Simulation summary

amorphous phase of In-Ga-Zn-O with 4:2:3 cation stoichiometry, In atom (bonded to 5 O; 3.70 Å from the defect) at an O vacancy holding one H (charge +1; as H on metal; the missing O was bonded to 1 In, 1 Ga and 2 Zn; nearest metals Zn at 1.9 Å, Zn at 2.0 Å, Ga at 2.9 Å, Ga at 3.0 Å and In at 3.7 Å)
functional: DFT-r2SCAN
remark: such values missed their lab check, which had only other elements; a learned potential made the glass; includes a lasting rearrangement of the glass
C_Q (e²qQ/h) of ¹¹⁵In: 329 MHz
EFG tensor asymmetry: 0.60

amorphous In2O3, In atom (bonded to 6 O; 2.89 Å from the defect) at interstitial H (charge -1; as H on metal; nearest metals In at 1.8 Å, In at 1.9 Å, In at 2.8 Å, In at 2.9 Å and In at 3.5 Å)
functional: LAK on r2SCAN geometries
remark: such values missed their lab check, which had only other elements; a learned potential made the glass; usually not the lowest form at this charge
C_Q (e²qQ/h) of ¹¹⁵In: 173 MHz